DFT results

L12 Fe$_{3}$Ge, In on the Ge site (InGe), 1 in 8 by PBEsol+DMFT -> largest persistent d-electron local moment in the paramagnet 1.564 μ_B, maximum instantaneous local moment of a d shell 2.207 μ_B
Fe4CoGa2 (space group R-3m), Os substituting for Fe (next to 3 Co, 7 Fe and 4 Ga), 1 in 16 by PBEsol+DMFT -> largest persistent d-electron local moment in the paramagnet 2.109 μ_B, maximum instantaneous local moment of a d shell 2.498 μ_B
Ti4In, (010) film, about 8 Å thick ({001} on the underlying tetragonal axes) by PBEsol+DMFT -> largest persistent d-electron local moment in the paramagnet 0.501 μ_B, maximum instantaneous local moment of a d shell 1.774 μ_B, mass enhancement factor 1.326
orthorhombic LaTiO3 (space group Pnma) by PBEsol+DMFT -> largest persistent d-electron local moment in the paramagnet 0.433 μ_B, maximum instantaneous local moment of a d shell 1.350 μ_B
ordered Hf$_{0.5}$Zr$_{0.5}$NbN$_{2}$ (space group C2/m) by PBEsol+DMFT -> largest persistent d-electron local moment in the paramagnet 0.053 μ_B, maximum instantaneous local moment of a d shell 1.597 μ_B
Pt4Ni3 (space group R3), neutral Ni vacancy, 28-atom cell by PBEsol+DMFT -> largest persistent d-electron local moment in the paramagnet 0.402 μ_B, maximum instantaneous local moment of a d shell 1.066 μ_B
ordered Hf$_{0.5}$Ti$_{0.5}$VN$_{2}$ (space group R3m) by PBEsol+DMFT -> largest persistent d-electron local moment in the paramagnet 0.836 μ_B, maximum instantaneous local moment of a d shell 1.935 μ_B, mass enhancement factor 1.885
CrIr$_{8}$ (space group I4/mmm) by PBEsol+DMFT -> largest persistent d-electron local moment in the paramagnet 0.344 μ_B, maximum instantaneous local moment of a d shell 2.061 μ_B, mass enhancement factor 1.065
IrCo$_{4}$ (space group I4/m), (100) facet, 8.4 Å film by PBEsol+DMFT -> largest persistent d-electron local moment in the paramagnet 1.376 μ_B, maximum instantaneous local moment of a d shell 1.817 μ_B, mass enhancement factor 2.716
YFeC (space group P4$_{2}$/mmc), Sr on the Y site (SrY), 1 in 8 by PBEsol+DMFT -> largest persistent d-electron local moment in the paramagnet 1.531 μ_B, maximum instantaneous local moment of a d shell 2.145 μ_B
SrCr$_{2}$P$_{2}$ (space group I4/mmm), La on the Sr site (LaSr), 1 in 5 by PBEsol+DMFT -> largest persistent d-electron local moment in the paramagnet 1.270 μ_B, maximum instantaneous local moment of a d shell 2.314 μ_B
LiTl$_{2}$FeF$_{6}$ (space group Fm$\bar{3}$m), neutral interstitial F (F$_\text{i}$), 30-atom cell by PBEsol+DMFT -> largest persistent d-electron local moment in the paramagnet 4.829 μ_B, maximum instantaneous local moment of a d shell 4.845 μ_B
Ti$_{4}$MnCo$_{3}$ (space group P4/mmm) by PBEsol+DMFT -> largest persistent d-electron local moment in the paramagnet 0.353 μ_B, maximum instantaneous local moment of a d shell 1.795 μ_B, mass enhancement factor 1.438
Y$_{2}$CoAl (space group P4/mmm) by PBEsol+DMFT -> largest persistent d-electron local moment in the paramagnet 0.745 μ_B, maximum instantaneous local moment of a d shell 1.597 μ_B
Ni$_{5}$Si (space group P$\bar{6}$2m), Ag on the Ni site (AgNi) (next to 9 Ni and 3 Si), 1 in 30 by PBEsol+DMFT -> largest persistent d-electron local moment in the paramagnet 0.164 μ_B, maximum instantaneous local moment of a d shell 1.016 μ_B
Mn3Ir3Co3Pb2Si (space group Imm2) by PBEsol+DMFT -> largest persistent d-electron local moment in the paramagnet 3.658 μ_B, maximum instantaneous local moment of a d shell 3.793 μ_B